- a-InGaZnO<sub>4</sub> obtained at a quenching rate of 3 K ps⁻¹, O atom (bonded to 1 In, 1 Ga and 1 Zn; to 2 In and 1 Ga without the defect; 2.09 Å from the defect) at an O vacancy holding two H (charge +2; as one H on metal and a hydroxyl; the missing O was bonded to 2 In and 1 Zn; nearest metals In at 2.1 Å, Zn at 2.1 Å, In at 2.2 Å, Ga at 2.9 Å and Zn at 3.4 Å): r²SCAN (remark: not checked against measurements; a learned potential made the glass; without the cell's charged background, about 0.2 eV higher per unit of positive charge; with the core hole its sign may differ) initial-state O 1s binding-energy shift (relative to its element's mean in the defect-free film) 0.17 eV, initial-state O 1s binding-energy shift (relative to the same atom without the defect) 0.29 eV